First-principles data

HSE06 hybrid DFT predicts that an O vacancy with added 2 H near the interface of SiO2 on Si(001) (model 2) (5.2 Å into the a-SiO<sub>2</sub> from interface 1) (remark: one site in one model; not checked against measurements) has a binding energy (positive if bound) relative to 2 separate atoms of interstitial H 5.3 Å into the amorphous SiO2 (Fermi level at the VBM of Si) of 3.16 eV, a binding energy (positive if bound) relative to 2 separate atoms of interstitial H 5.3 Å into the amorphous SiO2 (Fermi level at mid-gap of Si) of 4.29 eV and a binding energy (positive if bound) relative to 2 separate atoms of interstitial H 5.3 Å into the amorphous SiO2 (Fermi level at the CBM of Si) of 4.55 eV.